Simulation summary

When the reaction Ni(acac)2(g) + CH3CH(CH3)OH(g) → Ni(s) + 2 Hacac(g) + CH3C(CH3)O(g) (Hacac: acetylacetone (enol), acac: acetylacetonate) is calculated with r²SCAN+rVV10//rev-vdW-DF2 (remark: this method missed its lab check, putting depositions too far uphill), the ΔEel for the reaction is 0.49 eV, the ΔrG at 200 °C, pi = 1 bar for every gas is -0.61 eV, the ΔrG at 300 °C, pi = 1 bar for every gas is -0.81 eV and the ΔrG at 400 °C, pi = 1 bar for every gas is -1.01 eV.
We ran rev-vdW-DF2 on Si2H6* → 2 SiH3* at the Co/Si-terminated CoSi(100) surface covered beforehand by 4.3 PF3 per square nanometre (1.17 nm² cell) (remark: not checked against measurements) and found that its reaction energy at infinite separation of the adsorbed species is -0.82 eV.